Computed values

Task: estimate the r2SCAN+rVV10 result for the reaction Mo(cht)(CO)3 → Mo(cht)(CO)2* + CO* (and then CO leaves to the gas; Mo(cht)(CO)3 = tricarbonyl(cycloheptatriene)molybdenum) at a full inhibitor layer of pyridine (bound by pyridine → C5H4N* + ½ H2; 4.5 per nm²), less one molecule per cell, on pristine (100) surface of TiN (1.78 nm² surface unit cell) (remark: not checked against measurements; a spectator ligand has slipped on or left its metal; an unconfirmed saddle; its electronic state is in doubt).
Answer: surface reaction barrier starting from the adsorbed state 1.78 eV

Q: What does HSE06-D3(BJ)//r2SCAN+rVV10 give for the reaction Mo(CO)6 → Mo(CO)5* + CO on OH-covered m-HfO₂(-111) (terminal hydroxyls: 2.3 nm⁻², bridging hydroxyls: 2.3 nm⁻²) (1.31 nm² surface unit cell) (remark: r2SCAN+rVV10 missed its lab check on barriers)?
A: The surface reaction barrier starting from the adsorbed state is 1.31 eV and the apparent activation energy relative to the separated reactants is 0.33 eV.